DFT results

## aminated monoclinic HfO2(001) (bridging NH2: 3.8 nm⁻², bridging OH: 3.8 nm⁻²), surface Hf atom (bonded to 5 O and N, and to O of the adsorbate; 1.2 Å below the adsorbate-free surface's top heavy atom) beside intact adsorbed CO2, coverage 0.95 × 10¹⁴ cm⁻²
r2SCAN+rVV10 results
remark: the surface is metastable, as it has a lower form; at best metastable, as a reacted form is lower
min. Hf-O bond distance: 2.06 Å
d_max(Hf–O): 2.22 Å
d_Hf-N: 2.23 Å
Hf(surface)-O(adsorbate) bond distance: 2.18 Å